HSE06 ΔSCF on r2SCAN+rVV10 geometries gives a C atom (bonded to H, O and 2 C) of intact adsorbed iPrOH on (001) facet of monoclinic-phase HfO2, fluorinated to 7.6 bridging F per nm² (surface coverage 0.95 nm⁻²) (remark: its lab check passed, but had no case like this; one of several forms of this termination; the surface is metastable, as it has a lower form) a core-level C 1s binding energy (from the vacuum level of the adsorbate-free surface, calibrated to one measured line) of 292.49 eV.
rev-vdW-DF2 gives out-diffusion of O at the δ-Ni2Si(100) surface terminated by Ni (lattice setting b < a < c, 1.9 × 10¹⁴ O atoms/cm², initial state the most stable site at depth ≤ 2.15 Å, final state the most stable surface site) (remark: not checked against measurements; a whole plane shifted sideways, so it may depend on the slab's size) an overall barrier (without zero-point energy) of 0.23 eV, a zero-point correction to the barrier of -0.03 eV and a rate prefactor (300 °C) of 9.1e+12 s⁻¹.
DFT (r2SCAN) gives a Ga atom (bonded to 4 O; 3.88 Å from the defect) at interstitial H (charge +1; as a hydroxyl; nearest metals Ga at 2.2 Å, Zn at 2.4 Å, Zn at 2.4 Å, Zn at 2.5 Å and In at 2.7 Å) in amorphous InGaZnO4 generated with a cooling rate of 3 K/ps (remark: not checked against measurements; a learned potential made the glass; without the cell's charged background, about 0.2 eV higher per unit of positive charge; with the core hole its sign may differ) an initial-state Ga 1s binding-energy shift (relative to its element's mean in the defect-free film) of 0.01 eV and an initial-state Ga 1s binding-energy shift (relative to the same atom without the defect) of 0.04 eV.
transition-state theory on r2SCAN+rVV10 with PBEsol's prefactor gives a single Al adatom at an Ti-substituted A-type step of Al(111), with every second edge atom replaced by Ti (remark: this method missed its lab check on barriers; probably depends on the cell's size; the slab's magnetism may be an artefact; the added element's arrangement is assumed; only a scale, as the barrier is under 3 kT) a rate per path of hopping on the terrace (250 °C) of 4e+11 s⁻¹ and a rate per path of hopping on the terrace (400 °C) of 7.7e+11 s⁻¹.
r2SCAN on HSE06 geometries predicts that Ni on Hf's site in HfSiO4 in I41/amd (charge 0, spin 1, about C1 symmetry, nucleus: Ni with 6 O at 2.02 to 2.21 Å, part of the defect and with the most spin) (remark: transition-metal guests' couplings missed their lab check; the orbital term is left out, and may be large) has an axial ⁶¹Ni hyperfine coupling b (A∥ = a + 2b) of 2.53 MHz.
LC-ωPBE-D3(BJ)/SMD//B3LYP-D4 gives the aqueous cleavage of the Si-As bond of SiF3-AsH2 (a cluster model of arsenic-doped silicon) by HF (associative pathway, 3 additional explicit waters, etchant concentration 1 mol/L) (remark: this method missed its lab check; a structure keeps a stray imaginary mode) a Gibbs energy of the product complex relative to the separated reactants (25 °C) of -68.5 kJ/mol.
HSE06 on r2SCAN geometries predicts that a Ga atom (bonded to 5 O; 2.70 Å from the defect) at an O vacancy holding two H (charge +2; as one H on metal and a hydroxyl; the missing O was bonded to 3 Ga; nearest metals Ga at 1.5 Å, Zn at 2.9 Å, Ga at 3.0 Å, Ga at 3.0 Å and Ga at 3.0 Å) in amorphous In-Ga-Zn-O (In:Ga:Zn = 1:4:1) (remark: such values missed their lab check; a learned potential made the glass; includes a lasting rearrangement of the glass) has a quadrupole coupling C_Q of ⁷¹Ga of -9.4 MHz.
r2SCAN+rVV10 predicts that a gain peak (mostly the Si-H stretch of SiH bonded to three Si) in the infrared difference spectrum (after less before, reacting groups only, field normal to the surface, 20 cm-1 line width) of the step SiH2Cl2(g) → SiHCl2* + H* (at an adatom and the nearest rest atom (bare Si and bare Si)) on clean Si(111)-2×2 with adatoms (1.5 nm² cell) (remark: not checked against measurements; the product may have lower forms) has an infrared intensity gained (per cell, as that of one line of the same height) of 5.2 km/mol.
r2SCAN+rVV10 on rev-vdW-DF2 geometries predicts that an ordered monolayer of the thiol C12H23F3S (R-SH → RS* + H*, R = 12,12,12-trifluorododecyl, H* on a surface anion) on clean wz-ZnO(10-10) surface (packing density 2.98 molecules/nm², 1 per supercell) (remark: not checked against measurements) has a reaction energy per molecule (from the uncoated surface and the gas, negative if favourable) of -3.06 eV.
r2SCAN on HSE06 geometries gives the Al–vacancy complex (AlY–VO) in C-type Y2O3 (charge -1, spin 1/2, on the Y site with 6 O at a mean 2.28 Å, about C1 symmetry, nucleus: O with 1 Al at 1.80 Å and 3 Y at 2.30 to 2.39 Å, 4.39 Å from the atom with the most spin) (remark: in a test radical the isotropic part was over 25% off the all-electron value) an isotropic ¹⁷O hyperfine coupling a of -15.5 MHz and an axial ¹⁷O hyperfine coupling b (A∥ = a + 2b) of -4.25 MHz.
harmonic transition-state theory on RPBE//rev-vdW-DF2 predicts that the reaction Cu(hfac)(cod)* + O* → Cu(cyclo[CH2CH2CHCHCH2CHCHCH])(hfac)* + OH* on Cu(111) (cod: 1,5-cyclooctadiene, hfac: hexafluoroacetylacetonate) has a log10 of the backward rate constant in s⁻¹ (300 °C, per site at unit coverages) of 7.4.
DD-PBE0 on HSE06 geometries predicts that the F–vacancy complex (FO–VLa) in hexagonal La2O3 (charge -3, spin 1/2, on the O site with 4 La at a mean 2.39 Å, about Cs symmetry, nucleus: La with 7 O at 2.32 to 2.72 Å, 6.75 Å from the atom with the most spin) (remark: hardly checked against measurements for such a metal; the orbital term is left out, and may be large; the isotropic part lacks core polarization) has an isotropic ¹³⁹La hyperfine coupling a of 17.0 MHz and an axial ¹³⁹La hyperfine coupling b (A∥ = a + 2b) of -0.33 MHz.